According to r²SCAN, ZnPd5Sc2 in No. 55 has a Sc-3d N(EF) per eV per Sc atom of 0.15, a Pd-4d N(EF) per eV per Pd atom of 0.046 and a Zn-3d N(EF) per eV per Zn atom of 0.004.
At the r²SCAN level, TaH in No. 66 shows a Ta-5d N(EF) per eV per Ta atom of 0.38 and a H-1s N(EF) per eV per H atom of 0.002.
According to r²SCAN, Y2Cu2In in P4/mbm has an Y-4d N(EF) per eV per Y atom of 1.19, a Cu-3d N(EF) per eV per Cu atom of 0.096, an In-5s N(EF) per eV per In atom of 0.023 and an In-5p N(EF) per eV per In atom of 0.53.
According to r²SCAN, Ga2Pd8B in No. 12 has a Pd-4d N(EF) per eV per Pd atom of 0.27, a Ga-4s N(EF) per eV per Ga atom of 0.090, a Ga-4p N(EF) per eV per Ga atom of 0.32 and a B-2p N(EF) per eV per B atom of 0.31.
According to r²SCAN, Ag3Pt7 in No. 38 has a Pt-5d N(EF) per eV per Pt atom of 1.22 and an Ag-4d N(EF) per eV per Ag atom of 0.15.
According to r²SCAN, PtLaBa2 in No. 129 has a Ba-5d N(EF) per eV per Ba atom of 0.63, a La-5d N(EF) per eV per La atom of 0.47, a La-4f N(EF) per eV per La atom of 0.059 and a Pt-5d N(EF) per eV per Pt atom of 0.041.
At the r²SCAN level, GaNiDy in No. 62 shows a Dy-5d N(EF) per eV per Dy atom of 0.57, a Ni-3d N(EF) per eV per Ni atom of 0.40, a Ga-4s N(EF) per eV per Ga atom of 0.034 and a Ga-4p N(EF) per eV per Ga atom of 0.56.
According to r²SCAN, Ni3Ge in No. 194 has a Ni-3d N(EF) per eV per Ni atom of 0.57, a Ge-4s N(EF) per eV per Ge atom of 0.043 and a Ge-4p N(EF) per eV per Ge atom of 0.21.